{"formula": "NH2-terminated α-cristobalite SiO2(101) (4.9 NH2/nm²)", "case": "band of the rock of CH3 bonded to N (mixed with the rock of CH3 bonded to C; the lower in wavenumber of 2 such; 5 modes per cell) at the reacting site after the step N-H* + Hf(NEtMe)4 → N-Hf(NEtMe)3* + HNEtMe, A_cell = 1.6 nm²", "xc": "DFT (PBEsol)", "remark": "not checked against measurements; one of several forms of this termination; the product may have lower forms", "infrared intensity (per cell, field normal to the surface) [km/mol]": 3.3}
{"formula": "Si-substituted Pca2₁ HfO2, 6.25% of cation sites", "case": "(001) film, 0% biaxial strain, Hf30Si2O64 SQS cell, single domain, axis 1 = long axis, axis 3 ∥ P (fluorite reference)", "xc": "r2SCAN+rVV10", "remark": "not checked against measurements", "elastic constant C44 [GPa]": 88, "elastic constant C55 [GPa]": 51, "elastic constant C66 [GPa]": 106}
{"formula": "gas-phase formation of SiH3Cl and SiH2ClN(CH3)2 from SiH3N(CH3)2 and SiH2Cl2 via ligand exchange", "xc": "transition-state theory with Eckart tunneling on ωB97M-V//ωB97X-D3(BJ)", "remark": "not checked against measurements", "log10 of the reaction probability per collision (100 °C, high-pressure limit)": -12.0, "log10 of the reaction probability per collision (200 °C, high-pressure limit)": -10.9, "log10 of the reaction probability per collision (300 °C, high-pressure limit)": -10.1, "log10 of the reaction probability per collision (400 °C, high-pressure limit)": -9.5}
{"formula": "H2O(ad) + O(ad) → 2 OH(ad) on NiSi2(111) (Si termination)", "xc": "harmonic transition-state theory on rev-vdW-DF2", "remark": "this method missed its lab check on barriers", "log10 of the forward rate constant in s⁻¹ (200 °C, per site at unit coverages)": 12.3, "log10 of the forward rate constant in s⁻¹ (300 °C, per site at unit coverages)": 12.3, "log10 of the forward rate constant in s⁻¹ (400 °C, per site at unit coverages)": 12.3, "log10 of the backward rate constant in s⁻¹ (300 °C, per site at unit coverages)": -4.5}
{"formula": "gaseous Rh(EtCp)(cod)", "case": "name: (1,5-cyclooctadiene)(ethylcyclopentadienyl)rhodium", "xc": "binary-encounter-Bethe (BEB) theory on Hartree-Fock orbitals with an ωB97M-V threshold", "remark": "not checked against measurements; Hartree-Fock's electronic state may differ from DFT's", "total electron-impact ionization cross section at 8 eV [Å²]": 0.317, "total electron-impact ionization cross section at 10 eV [Å²]": 1.13, "total electron-impact ionization cross section at 12 eV [Å²]": 2.77, "total electron-impact ionization cross section at 15 eV [Å²]": 6.53, "total electron-impact ionization cross section at 20 eV [Å²]": 14.8, "total electron-impact ionization cross section at 30 eV [Å²]": 27.5}
{"formula": "organosilicate glass (SiCOH) with CH3/Si = 1 (Si22C22O33H66 model)", "case": "reaction Si-O + HF → Si-F + H-O of one molecule with one Si-O bond, average of 3 typical bonds", "xc": "r2SCAN+rVV10", "remark": "barely checked against measurements; the glass is a bond-switching model; probably about 0.2 eV too low, to judge by coupled cluster on molecules; at some sites a higher saddle may lie on the way", "transition-state energy (relative to the free gas and the empty glass) [eV]": 0.86, "activation barrier (from the molecule's lowest state beside the bond) [eV]": 1.27}
{"formula": "isolated Y⁰–Ir⁰ atom pair", "case": "lowest-energy state found, classical scattering from the repulsive branch, as a function of c.m. collision energy", "xc": "scalar-relativistic MP2", "remark": "not checked against measurements; less sure, as one determinant describes the pair poorly; far from CCSD(T), as second order isn't enough", "momentum-transfer cross section (at 1000 eV) [Å²]": 1.93}
{"formula": "amorphous Al2O3 surface with an OH density of 7.2 nm⁻²", "case": "MoO2Cl2 adsorbed on a full inhibitor layer of (dimethylamino)trimethylsilane (bound by SiMe3(NMe2) + H* → SiC3H9* + C2H7N; 2.7 per nm²), less one molecule per cell,, slab cell with a surface area of 1.11 nm²", "xc": "transition-state theory on HSE06-D3(BJ)//r2SCAN+rVV10", "remark": "not checked against measurements; one patch of a glass that a learned potential made; the slab has a lower form; with estimated vibrations", "Arrhenius activation energy of molecular desorption (400 °C) [eV]": 1.58, "log10 of the rate constant of molecular desorption in s⁻¹ (250 °C)": 2.1, "log10 of the rate constant of molecular desorption in s⁻¹ (400 °C)": 5.5, "log10 of the rate constant of molecular desorption in s⁻¹ (550 °C)": 7.7}
{"formula": "gas-phase addition of H2O to iridium mono(acetylacetonate) affording IrH(acac)(OH)", "case": "acac: acetylacetonate", "xc": "ωB97X-D3(BJ)", "Hirshfeld charge on the Ir in the first reactant [e]": 0.05, "O-H distance (reacting bond in the second reactant) [Å]": 0.96, "O-H Mayer bond order (reacting bond in the second reactant)": 1.00, "Hirshfeld charge on the O in the second reactant [e]": -0.33}
{"formula": "one adsorbed Ta atom on an Mo(110) substrate", "case": "no chemical reaction with the support", "xc": "DFT (PBEsol)", "remark": "the same calculation in r2SCAN+rVV10 missed its lab check", "binding energy against the free atom (positive if bound) [eV]": 7.71}
{"formula": "Ir2Si-terminated MnP-type IrSi(101) / 7 atomic planes of N-terminated rock-salt TiN(111) / Ir2Si-terminated MnP-type IrSi(101) junction", "case": "bottom-up layer order, 4:14:4 surface meshes in the common cell, largest strain 1.5%, in-plane misorientation of close-packed rows 9° between layers 1 and 2 and 9° between layers 2 and 3, crystal axes of the two leads aligned", "xc": "r2SCAN meta-GGA", "remark": "an idealized interface", "interlayer spacing (between the TiN and the upper IrSi) [Å]": 1.93, "shortest N-Si distance (between the TiN and the upper IrSi) [Å]": 1.75, "shortest N-Ir distance (between the TiN and the upper IrSi) [Å]": 1.98, "shortest Ti-Si distance (between the TiN and the upper IrSi) [Å]": 2.98, "shortest Ti-Ir distance (between the TiN and the upper IrSi) [Å]": 2.91}
{"formula": "single In atom on a freestanding h-BN monolayer with a tetravacancy made by removing one boron atom and its three nearest neighbours", "xc": "rev-vdW-DF2 on r2SCAN+rVV10 geometries", "remark": "not checked against measurements", "barrier to pass through the sheet from where it lands [eV]": 3.04}
{"formula": "H2O2 → HO2 + H (gas phase)", "case": "parent molecule: hydrogen peroxide", "xc": "r2SCAN-D4//ωB97X-D3(BJ)", "remark": "not checked against measurements", "bond dissociation energy at 0 K [eV]": 3.41}
{"formula": "amorphous oxide with a metal composition of In:Ga:Zn = 4:2:3", "case": "In atom (neighbours O at 2.14, 2.15, 2.16, 2.17, 2.21 and 2.27 Å; nearest metal Zn at 3.20 Å; 4.55 Å from the defect) at an O vacancy (charge +1; the missing O was bonded to 2 In and 2 Zn; nearest metals In at 1.9 Å, Zn at 2.2 Å, In at 2.3 Å, Zn at 2.6 Å and In at 3.4 Å)", "xc": "LAK on r2SCAN geometries", "remark": "a learned potential made the glass; this form is never the stable one in HSE06", "net s spin on the atom (in its PAW sphere) [electrons]": 0.001, "net p spin on the atom (in its PAW sphere) [electrons]": 0.001, "net d spin on the atom (in its PAW sphere) [electrons]": 0.001}
{"formula": "gaseous GeH3(OMe)⁻", "case": "doublet, anion of: methoxygermane", "xc": "ωB97X-D3(BJ)", "remark": "the ion is at best metastable", "shortest Ge-H distance (center to ligand) [Å]": 1.565, "longest Ge-H distance (center to ligand) [Å]": 1.673, "Ge-O distance [Å]": 1.993, "smallest H-Ge-H angle [degrees]": 97, "largest H-Ge-H angle [degrees]": 106, "smallest H-Ge-O angle [degrees]": 91}
{"formula": "HfCl4 on AlN(0001) carrying F at a 3:4 ratio to the top Al atoms", "case": "intact molecule, surface coverage 1.00 nm^-2", "xc": "HSE06-D3//r2SCAN+rVV10", "remark": "not checked against measurements; the slab has an unscreened polarization field; a bond of the surface opens", "adsorption energy (negative if bound) [eV]": -3.60}
{"formula": "zinc-blende GaAs", "sg": "F-43m", "case": "N_As-V_Ga complex, charge -1, spin 1, about Cs symmetry, nucleus: As with 4 Ga at 2.45 to 2.47 Å, 4.06 Å from the atom with the most spin, mean of 2 alike", "xc": "r2SCAN on HSE06 geometries", "remark": "the isotropic part lacks core polarization; in a test radical the isotropic part was over 25% off the all-electron value", "isotropic ⁷⁵As hyperfine coupling a [MHz]": 9.93, "axial ⁷⁵As hyperfine coupling b (A∥ = a + 2b) [MHz]": 8.17}
{"formula": "Os", "sg": "P6_3/mmc", "case": "free-standing (11-20) nanofilm (thickness 1.1 nm), 8 monolayers, 300 K, transport along [1-100]", "xc": "PBEsol + non-self-consistent spin-orbit coupling on rescaled r2SCAN geometries", "remark": "not checked against measurements; the relaxation wasn't fully converged; functionals differ widely on its moments", "ballistic conductance per width (Fermi level shifted by -0.2 eV) [G₀/nm]": 7.59, "ballistic conductance per width (Fermi level shifted by -0.1 eV) [G₀/nm]": 7.01, "ballistic conductance per width (Fermi level shifted by +0.1 eV) [G₀/nm]": 7.58, "ballistic conductance per width (Fermi level shifted by +0.2 eV) [G₀/nm]": 7.03}
{"formula": "gaseous SiCl3(NSi2H6)", "case": "name: trichloro(disilylamino)silane", "xc": "ωB97M-V//ωB97X-D3(BJ)", "remark": "not checked against measurements", "vertical ionization energy [eV]": 10.22, "adiabatic ionization energy [eV]": 9.55, "adiabatic electron affinity [eV]": 0.50, "anion vertical detachment energy [eV]": 2.80}
{"formula": "amorphous oxide with a metal composition of In:Ga:Zn = 1:3:2", "case": "O atom (bonded to 3 Ga and 1 Zn at 1.88 to 2.13 Å), defect-free, melt-quenched sample 4", "xc": "r2SCAN meta-GGA", "remark": "such values missed their lab check; a learned potential made the glass", "quadrupole coupling C_Q of ¹⁷O [MHz]": 3.56, "field-gradient asymmetry η": 0.36}
{"formula": "rutile (110) TiO2/GeO2 SL", "case": "1 and 1 cation planes in turn, stress-free, space group Pmmm", "xc": "r2SCAN+rVV10", "remark": "not checked against measurements", "effective coordination number of Ge": 6, "largest displacement of Ge from its ideal site [Å]": 0.00, "largest displacement of O from its ideal site [Å]": 0.04}
{"formula": "amorphous oxide with a metal composition of In:Ga:Zn = 2:1:2", "case": "Zn atom (bonded to 4 O at 1.90 to 2.12 Å), defect-free, melt-quenched sample 2", "xc": "r2SCAN meta-GGA", "remark": "such values missed their lab check; a learned potential made the glass", "quadrupole coupling C_Q of ⁶⁷Zn [MHz]": -26.3, "field-gradient asymmetry η": 0.76}
{"formula": "the gas-phase ion-pair formation e⁻ + GaH3(PMe3) → GaH2(PMe3)⁺ + H⁻ + e⁻", "xc": "ωB97M-V//ωB97X-D3(BJ)", "remark": "not checked against measurements", "thermochemical threshold energy at 0 K [eV]": 7.90}
{"formula": "initially clean W(110) surface with F at a coverage of 4.7 × 10¹⁴ cm⁻²", "case": "recoil ejection of F from the surface, outward normal impulse on an outermost fluorine atom bound to the surface via 2 tungsten neighbors, recoil energy 5.708 eV, one trajectory in a 0.85 nm² simulation cell at 0 K", "xc": "r2SCAN molecular dynamics", "remark": "may be off, as the trajectory didn't conserve energy well", "greatest force pulling the F back [eV/Å]": 3.04, "rise of the F at the greatest force [Å]": 0.62, "angle of its flight from the normal (as the F comes clear) [degrees]": 3, "kinetic energy of its lateral motion (as the F comes clear) [eV]": 0.00, "kinetic energy of the slab (as the F comes clear) [eV]": 0.13, "largest displacement in the slab (as the F comes clear) [Å]": 0.08}
{"formula": "clean (111) surface of copper", "case": "surface Cu atom (bonded to 9 Cu, and to Cl of the adsorbate; 0.1 Å above the adsorbate-free surface's top heavy atom; one of 6 alike) beside reacted GaCl3 (split into ClGa (on Cu) and 2 × Cl (on Cu)), θ = 1.14 nm⁻²", "xc": "r2SCAN ΔSCF on r2SCAN+rVV10 geometries", "remark": "its lab check passed, but had no case like this; other products may be lower", "core-level Cu 2p3/2 binding energy (from the Fermi level, calibrated to one measured line) [eV]": 932.56, "core-level Cu 2p3/2 binding-energy shift (relative to the substrate's own line) [eV]": -0.24, "initial-state part of the Cu 2p3/2 shift (relative to the substrate's own line) [eV]": -0.37, "final-state (screening) part of the Cu 2p3/2 shift (relative to the substrate's own line) [eV]": 0.13}
{"formula": "zinc-blende InP", "sg": "F-43m", "case": "Au_In, charge q = 0, 2S = 2, n_def = 1×10²⁰ cm⁻³", "xc": "HSE06 (partly with r2SCAN force constants) + T-matrix and Boltzmann transport", "remark": "the same calculation in r2SCAN missed its lab check; leaves out scattering by the defect's spin or reorientation; from a small supercell, whose images affect the defect strongly", "reduction of the lattice thermal conductivity at 300 K [%]": 83, "added thermal resistivity at 300 K [m K/kW]": 70}
{"formula": "gaseous AlCpMe2⁺", "case": "doublet, cation of: (cyclopentadienyl)dimethylaluminium", "xc": "ωB97X-D3(BJ)", "shortest Al-C distance (center to ligand) [Å]": 1.950, "longest Al-C distance (center to ligand) [Å]": 2.261, "C-Al-C angle [degrees]": 93, "smallest C-Al-Cp angle [degrees]": 123, "largest C-Al-Cp angle [degrees]": 144}
{"formula": "the reaction SiHCl* → SiH* + Cl* on Si-terminated C54-TiSi2(111)", "xc": "RPBE//rev-vdW-DF2", "remark": "not checked against measurements", "reaction energy (each species adsorbed separately) [eV]": 0.33}
{"formula": "bixbyite In2O3", "case": "H_i-O_i complex, charge -1, C3 symmetry, local vibrational mode: the 2nd highest of 5, a bend or wag of H across its bond to O, 2-fold degenerate", "xc": "r2SCAN meta-GGA", "share of the mode's kinetic energy (on the defect's H)": 0.94, "share of the mode's kinetic energy (on the defect's O)": 0.03}
{"formula": "low-density a-InGaZnO4 (ρ = 5.24 g/cm³)", "case": "Ga atom (bonded to 4 O at 1.82 to 1.85 Å), defect-free, melt-quenched sample 2", "xc": "r2SCAN meta-GGA", "remark": "such values missed their lab check; a learned potential made the glass", "quadrupole coupling C_Q of ⁷¹Ga [MHz]": -6.2, "field-gradient asymmetry η": 0.66}
{"formula": "H-terminated Si0.5Ge0.5(100)-(2×1) surface with one H per dimer atom", "case": "etch step (*Si)2(*SiH)GeH + H2O(g) → (*Si)2GeH(OH) + *SiH2 (H2O breaking the Ge-Si dimer bond), initial bond lengths at one Ge site: Ge–H 1.54 Å, Ge–Si 2.40, 2.41, 2.44 Å, cell area 1.22 nm²", "xc": "r2SCAN+rVV10", "remark": "one random arrangement of the alloy", "zero-point correction to the activation barrier (from the adsorbed state) [eV]": -0.01, "zero-point correction to the transition-state energy (relative to the separated reactants) [eV]": 0.04, "zero-point correction to the adsorption energy before reaction [eV]": 0.05, "zero-point correction to the reaction energy (from the separated reactants to the product) [eV]": -0.01}
{"formula": "amorphous Si3N4 with 4.3 NH2 and 4.3 NH per nm²", "case": "reaction N-H* + Hf(NMe2)4 → N-Hf(NMe2)3* + HNMe2 (Hf(NMe2)4 = tetrakis(dimethylamido)hafnium) at a full inhibitor layer of butylamine (bound by BuNH2 → C4H11N*; 1.7 per nm²), 1.16 nm² cell", "xc": "HSE06-D3(BJ)//r2SCAN+rVV10", "remark": "not checked against measurements; its edge-sharing tetrahedra may be unusually reactive; one patch of a glass that a learned potential made; the reference layer relaxed to a lower form; the slab has a lower form", "transition-state energy (relative to the separated reactants) [eV]": -0.78, "activation barrier (from the adsorbed state) [eV]": 0.43, "shift of the transition-state energy by the inhibitor (inhibited less uninhibited surface, each at its best site) [eV]": 0.15, "reaction energy (from the separated reactants to the adsorbed products) [eV]": -1.48, "reaction energy (from the separated reactants to the separated products) [eV]": -1.18}